An H atom (neighbours Ga at 1.56 Å (which has 3 O); nearest O at 2.62 and 2.65 Å) at an O vacancy holding one H (charge -1; as H on metal; the missing O was bonded to 1 In, 2 Ga and 1 Zn; nearest metals Ga at 1.5 Å, Zn at 1.7 Å, In at 2.4 Å, Ga at 2.5 Å and Ga at 2.9 Å) in glassy InGaZnO4 was studied in r²SCAN (remark: such values missed their lab check, which had only other elements; a learned potential made the glass; it may ionize in a larger cell; metals trap two of the electrons, and in HSE06 such forms are almost never as stable as charge +1), where its ²H QCC (C_Q) equals 0.076 MHz and its quadrupole asymmetry parameter η equals 0.04.
Within HSE06 on r²SCAN geometries, an H atom (of a hydroxyl; nearest O at 0.989 and 1.79 Å; its O has In at 2.14 Å (which has 6 O), In at 2.25 Å (6 O), In at 2.30 Å (6 O)) at interstitial H (charge +1; as a hydroxyl; nearest metals In at 2.4 Å, In at 2.6 Å, In at 2.7 Å, In at 2.8 Å and In at 3.1 Å) in amorphous mixed oxide of indium, gallium and zinc in the atomic proportions 10:1:1 (remark: such values missed their lab check, which had only other elements; a learned potential made the glass) is found to have a ²H QCC (C_Q) of 0.227 MHz and a quadrupole asymmetry parameter η of 0.06.
An H atom (of a hydroxyl; nearest O at 0.972 and 2.93 Å; its O has Zn at 1.98 Å (which has 4 O), Zn at 1.98 Å (4 O), Zn at 2.15 Å (5 O)) at interstitial H (charge -1; as a hydroxyl; nearest metals Zn at 2.4 Å, Zn at 2.5 Å, Zn at 2.5 Å, Zn at 2.8 Å and Zn at 3.1 Å) in amorphous Ga-Zn oxide (Ga:Zn = 1:5) was studied in LAK on r²SCAN geometries (remark: such values missed their lab check, which had only other elements; a learned potential made the glass; it may ionize in a larger cell; metals trap two of the electrons, and in HSE06 such forms are almost never as stable as charge +1), where its ²H QCC (C_Q) equals 0.282 MHz and its quadrupole asymmetry parameter η equals 0.03.
An H atom (neighbours Ga at 1.56 Å (which has 3 O), In at 2.33 Å (5 O); nearest O at 2.52 and 2.66 Å) at an O vacancy holding one H (charge +1; as H on metal; the missing O was bonded to 2 In and 2 Ga; nearest metals Ga at 1.9 Å, In at 2.3 Å, Ga at 2.4 Å, In at 2.5 Å and Ga at 3.4 Å) in amorphous In-Ga-O with In:Ga = 3:1 was studied in LAK on r²SCAN geometries (remark: such values missed their lab check, which had only other elements; a learned potential made the glass; the structure isn't a minimum in HSE06; includes a lasting rearrangement of the glass), where its ²H QCC (C_Q) equals 0.086 MHz and its quadrupole asymmetry parameter η equals 0.08.
An H atom (of a hydroxyl; nearest O at 0.973 and 2.12 Å; its O has Ga at 1.93 Å (which has 5 O), Zn at 2.08 Å (5 O), Zn at 2.16 Å (5 O)) at interstitial H (charge +1; as a hydroxyl; nearest metals Zn at 2.4 Å, Ga at 2.4 Å, Ga at 2.5 Å, Zn at 2.6 Å and Ga at 2.7 Å) in amorphous Ga-Zn-O with Ga:Zn = 2:1 was studied in r²SCAN (remark: such values missed their lab check, which had only other elements; a learned potential made the glass), where its ²H QCC (C_Q) equals 0.273 MHz and its quadrupole asymmetry parameter η equals 0.03.
An H atom (neighbours Ga at 1.56 Å (which has 3 O); nearest O at 2.25 and 2.35 Å) at interstitial H (charge -1; as H on metal; nearest metals Ga at 1.6 Å, Ga at 2.3 Å, Ga at 2.5 Å, Ga at 2.7 Å and Ga at 3.0 Å) in amorphous mixed oxide of indium, gallium and zinc in the atomic proportions 2:3:1 was studied in LAK on r²SCAN geometries (remark: such values missed their lab check, which had only other elements; a learned potential made the glass; usually not the lowest form at this charge), where its ²H QCC (C_Q) equals 0.079 MHz and its quadrupole asymmetry parameter η equals 0.17.
Within LAK on r²SCAN geometries, an H atom (neighbours Zn at 1.60 Å (which has 3 O), Zn at 1.67 Å (3 O); nearest O at 2.58 and 2.85 Å) at interstitial H (charge -1; as H on metal; nearest metals Zn at 1.6 Å, Zn at 1.7 Å, Ga at 2.7 Å, Zn at 3.0 Å and Ga at 3.5 Å) in amorphous Ga-Zn-O with Ga:Zn = 1:2 (remark: such values missed their lab check, which had only other elements; a learned potential made the glass; usually not the lowest form at this charge; includes a lasting rearrangement of the glass) is found to have a ²H QCC (C_Q) of 0.069 MHz and a quadrupole asymmetry parameter η of 0.59.
Within r²SCAN, an H atom (neighbours Ga at 1.63 Å (which has 4 O), Zn at 2.25 Å (4 O), In at 2.42 Å (5 O); nearest O at 2.46 and 2.52 Å) at an O vacancy holding one H (charge -1; as H on metal; the missing O was bonded to 2 In, 1 Ga and 1 Zn; nearest metals Ga at 1.9 Å, Zn at 2.1 Å, In at 2.2 Å, In at 2.4 Å and In at 3.6 Å) in amorphous mixed oxide of indium, gallium and zinc in the atomic proportions 3:2:1 (remark: such values missed their lab check, which had only other elements; a learned potential made the glass; it may ionize in a larger cell; metals trap two of the electrons, and in HSE06 such forms are almost never as stable as charge +1) is found to have a ²H QCC (C_Q) of 0.062 MHz and a quadrupole asymmetry parameter η of 0.11.
Within r²SCAN, an H atom (neighbours Ga at 1.60 Å (which has 4 O); nearest O at 2.78 and 2.80 Å) at an O vacancy holding one H (charge +1; as H on metal; the missing O was bonded to 1 In and 2 Ga; nearest metals Ga at 2.1 Å, In at 2.5 Å, Ga at 2.6 Å, Ga at 3.2 Å and Ga at 3.4 Å) in amorphous mixed oxide of indium, gallium and zinc in the atomic proportions 1:4:1 (remark: such values missed their lab check, which had only other elements; a learned potential made the glass) is found to have a ²H QCC (C_Q) of 0.068 MHz and a quadrupole asymmetry parameter η of 0.03.
An H atom (neighbours In at 1.81 Å (which has 5 O), Zn at 2.19 Å (4 O); nearest O at 2.47 and 2.59 Å) at interstitial H (charge -1; as H on metal; nearest metals In at 1.8 Å, Zn at 2.2 Å, Zn at 2.5 Å, In at 2.7 Å and In at 3.0 Å) in amorphous In-Zn-O with In:Zn = 2:1 was studied in HSE06 on r²SCAN geometries (remark: such values missed their lab check, which had only other elements; a learned potential made the glass; usually not the lowest form at this charge; includes a lasting rearrangement of the glass), where its ²H QCC (C_Q) equals 0.049 MHz and its quadrupole asymmetry parameter η equals 0.02.
Within r²SCAN, an H atom (of a hydroxyl; nearest O at 0.992 and 1.77 Å; its O has Ga at 1.91 Å (which has 4 O), Ga at 1.95 Å (5 O)) at interstitial H (charge +1; as a hydroxyl; nearest metals Ga at 2.3 Å, Ga at 2.5 Å, Ga at 2.6 Å, Ga at 2.7 Å and Ga at 2.9 Å) in amorphous In-Ga-O with In:Ga = 1:5 (remark: such values missed their lab check, which had only other elements; a learned potential made the glass) is found to have a ²H QCC (C_Q) of 0.213 MHz and a quadrupole asymmetry parameter η of 0.08.
Within LAK on r²SCAN geometries, an H atom (neighbours Ga at 1.66 Å (which has 3 O), Ga at 1.73 Å (3 O); nearest O at 2.72 and 2.73 Å) at an O vacancy holding one H (charge +1; as H on metal; the missing O was bonded to 3 Ga; nearest metals Ga at 1.6 Å, Ga at 1.9 Å, Ga at 3.0 Å, Ga at 3.2 Å and Ga at 3.6 Å) in amorphous Ga-Zn-O with Ga:Zn = 5:1 (remark: such values missed their lab check, which had only other elements; a learned potential made the glass; includes a lasting rearrangement of the glass) is found to have a ²H QCC (C_Q) of 0.100 MHz and a quadrupole asymmetry parameter η of 0.10.
An H atom (of a hydroxyl; nearest O at 0.985 and 1.61 Å; its O has Zn at 2.05 Å (which has 5 O), Zn at 2.06 Å (5 O), In at 2.21 Å (6 O)) at interstitial H (charge -1; as a hydroxyl; nearest metals In at 2.3 Å, In at 2.5 Å, Zn at 2.5 Å, Zn at 2.6 Å and Zn at 2.7 Å) in amorphous mixed oxide of indium, gallium and zinc in the atomic proportions 2:1:3 was studied in LAK on r²SCAN geometries (remark: such values missed their lab check, which had only other elements; a learned potential made the glass; metals trap two of the electrons, and in HSE06 such forms are almost never as stable as charge +1), where its ²H QCC (C_Q) equals 0.212 MHz and its quadrupole asymmetry parameter η equals 0.06.
Within LAK on r²SCAN geometries, an H atom (of a hydroxyl; nearest O at 0.973 and 1.82 Å; its O has Zn at 2.04 Å (which has 5 O), Ga at 2.10 Å (5 O), Zn at 2.15 Å (5 O)) at interstitial H (charge -1; as a hydroxyl; nearest metals Zn at 2.5 Å, Ga at 2.5 Å, Zn at 2.6 Å, Ga at 2.7 Å and Zn at 2.8 Å) in amorphous mixed oxide of indium, gallium and zinc in the atomic proportions 1:1:2 (remark: such values missed their lab check, which had only other elements; a learned potential made the glass; metals trap two of the electrons, and in HSE06 such forms are almost never as stable as charge +1; includes a lasting rearrangement of the glass) is found to have a ²H QCC (C_Q) of 0.261 MHz and a quadrupole asymmetry parameter η of 0.03.
An H atom (neighbours Zn at 1.64 Å (which has 3 O), Zn at 1.74 Å (3 O); nearest O at 2.65 and 2.88 Å) at an O vacancy holding one H (charge +1; as H on metal; the missing O was bonded to 1 In and 2 Zn; nearest metals Zn at 1.9 Å, Zn at 2.0 Å, In at 2.3 Å, Zn at 2.8 Å and Zn at 3.1 Å) in amorphous mixed oxide of indium, gallium and zinc in the atomic proportions 5:1:6 was studied in LAK on r²SCAN geometries (remark: such values missed their lab check, which had only other elements; a learned potential made the glass; includes a lasting rearrangement of the glass), where its ²H QCC (C_Q) equals 0.074 MHz and its quadrupole asymmetry parameter η equals 0.25.
Within HSE06 on r²SCAN geometries, an H atom (neighbours Ga at 1.61 Å (which has 3 O), Zn at 2.08 Å (4 O); nearest O at 2.59 and 2.67 Å) at an O vacancy holding one H (charge +1; as H on metal; the missing O was bonded to 2 Ga and 2 Zn; nearest metals Zn at 1.8 Å, Ga at 1.9 Å, Ga at 2.4 Å, Zn at 2.4 Å and Ga at 3.5 Å) in amorphous In-Ga-Zn oxide (In:Ga:Zn = 1:3:6) (remark: such values missed their lab check, which had only other elements; a learned potential made the glass) is found to have a ²H QCC (C_Q) of 0.067 MHz and a quadrupole asymmetry parameter η of 0.17.
Within HSE06 on r²SCAN geometries, an H atom (neighbours Ga at 1.54 Å (which has 3 O); nearest O at 2.71 and 2.78 Å) at an O vacancy holding one H (charge -1; as H on metal; the missing O was bonded to 2 Ga and 1 Zn; nearest metals Zn at 1.7 Å, Ga at 1.7 Å, Ga at 2.1 Å, Zn at 3.4 Å and Ga at 3.5 Å) in amorphous Ga-Zn-O with Ga:Zn = 1:1 (remark: such values missed their lab check, which had only other elements; a learned potential made the glass; metals trap two of the electrons) is found to have a ²H QCC (C_Q) of 0.081 MHz and a quadrupole asymmetry parameter η of 0.08.
Within HSE06 on r²SCAN geometries, an H atom (neighbours Ga at 1.63 Å (which has 4 O), Zn at 1.66 Å (3 O); nearest O at 2.37 and 2.52 Å; H at 2.03 Å) at an O vacancy holding two H (charge 0; as two H on metals; the missing O was bonded to 2 Ga and 2 Zn; nearest metals Zn at 1.9 Å, Ga at 2.0 Å, Ga at 2.1 Å, Zn at 2.4 Å and Zn at 3.4 Å) in amorphous In-Ga-Zn oxide (In:Ga:Zn = 1:3:2) (remark: such values missed their lab check, which had only other elements; a learned potential made the glass) is found to have a ²H QCC (C_Q) of 0.077 MHz and a quadrupole asymmetry parameter η of 0.48.
An H atom (neighbours Zn at 1.65 Å (which has 3 O), Zn at 1.66 Å (3 O); nearest O at 2.94 and 2.99 Å) at an O vacancy holding one H (charge +1; as H on metal; the missing O was bonded to 1 In and 2 Zn; nearest metals Zn at 1.7 Å, Zn at 1.7 Å, Zn at 2.8 Å, In at 3.0 Å and In at 3.3 Å) in amorphous In-Ga-Zn oxide (In:Ga:Zn = 1:1:4) was studied in LAK on r²SCAN geometries (remark: such values missed their lab check, which had only other elements; a learned potential made the glass; includes a lasting rearrangement of the glass), where its ²H QCC (C_Q) equals -0.048 MHz and its quadrupole asymmetry parameter η equals 0.89.
Within LAK on r²SCAN geometries, an H atom (neighbours In at 1.74 Å (which has 4 O); nearest O at 2.55 and 2.84 Å) at an O vacancy with one H 2.1 Å away (charge -1; as H on metal; the missing O was bonded to 2 In and 1 Ga; the metals nearest to the vacant site are Ga at 1.5 Å, In at 1.7 Å, In at 2.3 Å, Ga at 3.8 Å and In at 3.9 Å) in amorphous mixed oxide of indium, gallium and zinc in the atomic proportions 2:1:1 (remark: such values missed their lab check, which had only other elements; a learned potential made the glass; metals trap two of the electrons, and in HSE06 such forms are almost never as stable as charge +1) is found to have a ²H QCC (C_Q) of 0.059 MHz and a quadrupole asymmetry parameter η of 0.10.
An H atom (of a hydroxyl; nearest O at 0.999 and 1.55 Å; its O has Ga at 1.86 Å (which has 4 O), Ga at 1.90 Å (4 O)) at interstitial H (charge -1; as a hydroxyl; nearest metals Ga at 2.4 Å, Ga at 2.5 Å, Ga at 2.5 Å, In at 2.9 Å and Ga at 3.2 Å) in amorphous In-Ga-O with In:Ga = 1:2 was studied in HSE06 on r²SCAN geometries (remark: such values missed their lab check, which had only other elements; a learned potential made the glass; metals trap two of the electrons, and in HSE06 such forms are almost never as stable as charge +1), where its ²H QCC (C_Q) equals 0.192 MHz and its quadrupole asymmetry parameter η equals 0.05.
Within r²SCAN, an H atom (neighbours Zn at 1.65 Å (which has 3 O), Zn at 1.78 Å (3 O); nearest O at 2.70 and 2.90 Å) at an O vacancy holding one H (charge +1; as H on metal; the missing O was bonded to 1 In and 3 Zn; nearest metals Zn at 2.0 Å, Zn at 2.1 Å, In at 2.4 Å, Zn at 2.8 Å and Zn at 3.4 Å) in amorphous In-Zn-O with In:Zn = 1:3 (remark: such values missed their lab check, which had only other elements; a learned potential made the glass; the sign means little, as η is near 1) is found to have a ²H QCC (C_Q) of -0.040 MHz and a quadrupole asymmetry parameter η of 0.99.
Within HSE06 on r²SCAN geometries, an H atom (neighbours Ga at 1.56 Å (which has 3 O), In at 2.23 Å (5 O); nearest O at 2.56 and 2.61 Å) at an O vacancy holding one H (charge +1; as H on metal; the missing O was bonded to 2 In, 1 Ga and 1 Zn; nearest metals Ga at 1.7 Å, In at 2.2 Å, In at 2.3 Å, Zn at 2.7 Å and Ga at 3.2 Å) in amorphous mixed oxide of indium, gallium and zinc in the atomic proportions 3:1:1 (remark: such values missed their lab check, which had only other elements; a learned potential made the glass; includes a lasting rearrangement of the glass) is found to have a ²H QCC (C_Q) of 0.090 MHz and a quadrupole asymmetry parameter η of 0.10.
Within r²SCAN, an H atom (of a hydroxyl; nearest O at 0.989 and 1.67 Å; its O has In at 2.22 Å (which has 6 O), In at 2.24 Å (5 O), In at 2.41 Å (4 O)) at interstitial H (charge -1; as a hydroxyl; nearest metals Ga at 2.4 Å, In at 2.5 Å, In at 2.6 Å, In at 2.6 Å and In at 2.9 Å) in amorphous In-Ga oxide (In:Ga = 2:1) (remark: such values missed their lab check, which had only other elements; a learned potential made the glass; it may ionize in a larger cell; metals trap two of the electrons, and in HSE06 such forms are almost never as stable as charge +1) is found to have a ²H QCC (C_Q) of 0.216 MHz and a quadrupole asymmetry parameter η of 0.03.
An H atom (of a hydroxyl; nearest O at 1.026 and 1.50 Å; its O has Zn at 1.96 Å (which has 3 O), Zn at 2.02 Å (4 O), Zn at 2.04 Å (4 O)) at an O vacancy holding two H (charge +2; as one H on metal and a hydroxyl; the missing O was bonded to 4 Zn; nearest metals Zn at 1.7 Å, Zn at 2.0 Å, Zn at 2.2 Å, Zn at 2.6 Å and In at 3.1 Å) in amorphous In-Zn-O with In:Zn = 1:5 was studied in HSE06 on r²SCAN geometries (remark: such values missed their lab check, which had only other elements; a learned potential made the glass; includes a lasting rearrangement of the glass), where its ²H QCC (C_Q) equals 0.139 MHz and its quadrupole asymmetry parameter η equals 0.09.
An H atom (of a hydroxyl; nearest O at 0.979 and 2.63 Å; its O has Ga at 1.90 Å (which has 4 O), Zn at 2.20 Å (4 O), In at 2.34 Å (6 O); H at 1.88 Å) at two interstitial H from a split H2 (charge 0; as one H on metal and a hydroxyl; the metals nearest to either H are Zn at 1.6 Å, Zn at 1.9 Å, Ga at 2.3 Å, Zn at 2.5 Å and In at 2.7 Å) in amorphous mixed oxide of indium, gallium and zinc in the atomic proportions 3:1:2 was studied in r²SCAN (remark: such values missed their lab check, which had only other elements; a learned potential made the glass; includes a lasting rearrangement of the glass), where its ²H QCC (C_Q) equals 0.260 MHz and its quadrupole asymmetry parameter η equals 0.03.
Within r²SCAN, an H atom (neighbours In at 1.93 Å (which has 5 O), In at 2.08 Å (5 O); nearest O at 2.81 and 2.84 Å) at an O vacancy holding one H (charge +1; as H on metal; the missing O was bonded to 4 In; nearest metals In at 2.1 Å, In at 2.2 Å, In at 2.3 Å, In at 2.8 Å and In at 3.8 Å) in amorphous mixed oxide of indium, gallium and zinc in the atomic proportions 4:1:1 (remark: such values missed their lab check, which had only other elements; a learned potential made the glass) is found to have a ²H QCC (C_Q) of 0.048 MHz and a quadrupole asymmetry parameter η of 0.14.
Within LAK on r²SCAN geometries, an H atom (neighbours Ga at 1.70 Å (which has 2 O), In at 2.14 Å (5 O); nearest O at 2.39 and 2.70 Å) at an O vacancy holding one H (charge -1; as H on metal; the missing O was bonded to 3 In and 1 Ga; nearest metals Ga at 1.5 Å, In at 2.4 Å, In at 2.4 Å, In at 2.5 Å and Ga at 3.6 Å) in amorphous In-Ga-O with In:Ga = 1:1 (remark: such values missed their lab check, which had only other elements; a learned potential made the glass; it may ionize in a larger cell; metals trap two of the electrons, and in HSE06 such forms are almost never as stable as charge +1) is found to have a ²H QCC (C_Q) of 0.057 MHz and a quadrupole asymmetry parameter η of 0.12.
Within r²SCAN, an H atom (of a hydroxyl; nearest O at 0.969 and 2.39 Å; its O has In at 2.10 Å (which has 5 O), In at 2.23 Å (6 O)) at interstitial H (charge -1; as a hydroxyl; nearest metals In at 2.5 Å, In at 2.6 Å, In at 2.6 Å, Ga at 2.7 Å and Zn at 3.0 Å) in amorphous mixed oxide of indium, gallium and zinc in the atomic proportions 5:1:3 (remark: such values missed their lab check, which had only other elements; a learned potential made the glass; it may ionize in a larger cell; metals trap two of the electrons, and in HSE06 such forms are almost never as stable as charge +1) is found to have a ²H QCC (C_Q) of 0.292 MHz and a quadrupole asymmetry parameter η of 0.01.
Within r²SCAN, an H atom (neighbours Ga at 1.65 Å (which has 3 O), Ga at 1.80 Å (4 O); nearest O at 2.61 and 2.64 Å) at an O vacancy holding one H (charge -1; as H on metal; the missing O was bonded to 1 In and 2 Ga; nearest metals Ga at 1.9 Å, Ga at 1.9 Å, Zn at 3.0 Å, Ga at 3.1 Å and Ga at 3.2 Å) in amorphous mixed oxide of indium, gallium and zinc in the atomic proportions 1:2:1 (remark: such values missed their lab check, which had only other elements; a learned potential made the glass; it may ionize in a larger cell; metals trap two of the electrons, and in HSE06 such forms are almost never as stable as charge +1; includes a lasting rearrangement of the glass) is found to have a ²H QCC (C_Q) of 0.076 MHz and a quadrupole asymmetry parameter η of 0.29.
Within r²SCAN, an H atom (neighbours Zn at 1.60 Å (which has 3 O), In at 1.82 Å (5 O); nearest O at 2.37 and 2.43 Å) at interstitial H (charge -1; as H on metal; nearest metals Zn at 1.6 Å, In at 1.8 Å, Zn at 2.4 Å, Zn at 2.9 Å and Zn at 3.1 Å) in amorphous In-Zn-O with In:Zn = 1:2 (remark: such values missed their lab check, which had only other elements; a learned potential made the glass; usually not the lowest form at this charge) is found to have a ²H QCC (C_Q) of 0.099 MHz and a quadrupole asymmetry parameter η of 0.11.